4H-silicon carbide, Ta_C, 4H, C(k) site, q = +2, 1 unpaired electron, off-center Ta, phonon-carrier scattering neglected, directionally averaged by PBEsol (partly with r²SCAN force constants) + T-matrix and Boltzmann transport (remark: the same calculation in r2SCAN missed its lab check on dopants that give free carriers; the defect's scattering is probably a little low; leaves out scattering by the defect's spin or reorientation; from a small supercell, whose images affect the defect strongly) -> lattice thermal conductivity at 300 K (1e17 defects/cm³) 418 W/(m K), lattice thermal conductivity at 300 K (1e18 defects/cm³) 373 W/(m K), lattice thermal conductivity at 300 K (1e19 defects/cm³) 233 W/(m K), lattice thermal conductivity at 300 K (1e20 defects/cm³) 85.4 W/(m K)
rutile SnO2 (P42/mnm), Mn on Sn's site, neutral, 3 unpaired electrons, 1e20 defects/cm³, averaged over directions by PBEsol (partly with r²SCAN force constants) + T-matrix and Boltzmann transport (remark: the same calculation in r2SCAN missed its lab check; leaves out scattering by the defect's spin or reorientation) -> lattice thermal conductivity at 300 K (free paths limited by boundaries to 20 nm) 9.78 W/(m K), lattice thermal conductivity at 300 K (free paths limited by boundaries to 100 nm) 17.7 W/(m K), lattice thermal conductivity at 300 K (free paths limited by boundaries to 1000 nm) 27.0 W/(m K)
carbon (Fd-3m), La_C, neutral charge state, 1 unpaired electron, defect concentration 1 × 10²⁰ cm⁻³ by HSE06 (partly with r²SCAN force constants) + T-matrix and Boltzmann transport (remark: the same calculation in r2SCAN missed its lab check; leaves out scattering by the defect's spin or reorientation; rough, as its electronic state depends on the k-points; the force constants are rough) -> lattice thermal conductivity at 300 K (with only the defect's mass change) 548 W/(m K), lattice thermal conductivity at 300 K (with only the defect's force-constant change) 680 W/(m K)
monoclinic HfO2 (P21/c), P on O's site, threefold O site, charge +1, P relaxed off the site, like an interstitial beside a vacancy, no free-carrier scattering, 1e20 defects/cm³, averaged over directions by r²SCAN + T-matrix and Boltzmann transport (remark: this method missed its lab check on dopants that give free carriers; the defect's scattering is probably a little low; the host's anharmonic force constants fit less well than usual) -> lattice thermal conductivity at 300 K (free paths limited by boundaries to 20 nm) 4.48 W/(m K), lattice thermal conductivity at 300 K (free paths limited by boundaries to 100 nm) 6.54 W/(m K), lattice thermal conductivity at 300 K (free paths limited by boundaries to 1000 nm) 8.93 W/(m K)